Simulation summary

1. Sn_Zn near the a-Al2O3/a-InGaZn4O7 interface, site in the amorphous InGaZn4O7 film, 7.0 Å off interface 2, CN = 4 (O): HSE (remark: one site in one model) net spin polarization N↑ − N↓ in charge state +2 0.00 μ_B, shortest bond length of the Sn atom, to O, charge state +2 1.961 Å, intrinsic atomic orbital (IAO) partial charge of Sn in charge state +2 1.64 e
2. an O vacancy with 2 N in place of 2 O beside it near the interface of amorphous ZrO2 on amorphous Al2O3, 0.1 Å into the amorphous Al2O3 from interface 1: HSE (remark: one site in one model; involves a charge at which two N have bonded as N2 or its anion) net spin polarization N↑ − N↓ in charge state +6 0.00 μ_B